DFT results

compound, symmetry, functional, result
La2PtGe, P21/m, DFT-r2SCAN, ΔH_f -1.09 eV/atom
orthorhombic NaMgIn2Cl5, "Cmc21, #36", r²SCAN+rVV10, mean Bader basin volume V_Bader of Na 9.6 Å^3; mean Bader basin volume V_Bader of Mg 5.6 Å^3; mean Bader basin volume V_Bader of In 31.3 Å^3; mean Bader basin volume V_Bader of Cl 31.8 Å^3
monoclinic Y6PtTe3S2, "C2/m, #12", r²SCAN+rVV10, d_NN(Y–Pt) 2.76 Å; d_NN(Y–S) 2.84 Å; d_NN(Y–Te) 3.09 Å
orthorhombic Ac2NpO6, "Pnnm, #58", r²SCAN shifted to the HSE06 gap, long-wavelength index of refraction 1.86; high-frequency dielectric constant 3.46; refractive index at 589 nm 1.90; Δn(λ → ∞) 0.076; refractive-index anisotropy at 589 nm 0.080; constringence 36